DFT results

Ta2Si [Pnma], (100) surface, 6.7 Å film by HSE12s → density of electronic states g(E) within roughly 0.2 eV on either side of the Fermi level 0.538 states/eV per atom
rhombohedral In₄CuPt₂ [R3̄m] by MS0 → density of electronic states g(E) within roughly 0.2 eV on either side of the Fermi level 0.435 states/eV per atom
monoclinic NiTi₂As(010) slab [P2₁/m], thickness t = 3.6 Å by r²SCAN → density of electronic states g(E) within roughly 0.2 eV on either side of the Fermi level 1.285 states/eV per atom
W2MoCo3 [Pmm2] by HSE06 → density of electronic states g(E) within roughly 0.2 eV on either side of the Fermi level 0.685 states/eV per atom